{"formula": "ZrTiVN3", "sg": "P3m1, #156", "xc": "r2SCAN", "V/N [Å^3/atom]": 10}
{"formula": "cuprous chromite", "sg": "C2/m, #12", "case": "-0.5% biaxial strain parallel to (001)", "xc": "PBEsol", "electron effective mass [m₀]": 0.91}